Calculated properties

ωB97X-D3(BJ) predicts that gaseous Ge(MeCp)2⁻ (doublet, rearranged, anion of: bis(methylcyclopentadienyl)germanium) has a Hirshfeld charge q(Ge) of -0.04 e and a Hirshfeld spin population ρ_spin(Ge) of 0.74.
ωB97X-D3(BJ) predicts that gaseous GeF(hmds)⁺ (doublet, cation of: (bis(trimethylsilyl)amido)fluorogermanium) has a Hirshfeld charge q(Ge) of 0.56 e, a Hirshfeld charge q(F) of -0.21 e, a Hirshfeld charge on the hexamethyldisilazide ligand of 0.64 e, a Hirshfeld spin population ρ_spin(Ge) of 0.04, a Hirshfeld spin population ρ_spin(F) of 0.03 and a Hirshfeld spin population on the bis(trimethylsilyl)amido ligand of 0.94.
ωB97X-D3(BJ) gives gaseous Ge(NH2)(dmamp)⁻ (doublet, rearranged, anion of: amido(1-dimethylamino-2-methyl-2-propoxo)germanium) (remark: the ion is at best metastable) a Hirshfeld charge q(Ge) of -0.20 e and a Hirshfeld spin population ρ_spin(Ge) of 0.79.